Simulation summary

Calculations on monoclinic AlNbO4 [C2/m] (element: H) with DFT-HSE06 yield a mean binding energy of H in the voids of -0.21 eV, a swelling on filling with H of 0.8 % and a calculated band gap once filled with H of 5.13 eV.

Calculations on Mg2CdO3 [P-3m1] (element: H) with DFT-HSE06 yield a mean binding energy of H in the voids of 0.57 eV, a swelling on filling with H of 52.0 % and a calculated band gap once filled with H of 0.00 eV.

With DFT-HSE06, we obtain for ordered Zr0.5Ti0.5O2 [P2/c] (element: H) a mean binding energy of H in the voids of -0.30 eV, a swelling on filling with H of 73.2 % and a calculated band gap once filled with H of 5.42 eV.

With DFT-r2SCAN, we obtain for HfAg [P4/nmm] (element: H) a mean binding energy of H in the voids of 0.48 eV, a swelling on filling with H of 5.6 % and a H atoms taken up per formula unit of 1.

Calculations on CaPdSi [P21/c] (element: H) with DFT-r2SCAN yield a mean binding energy of H in the voids of 0.02 eV, a swelling on filling with H of 0.1 % and a H atoms taken up per formula unit of 1.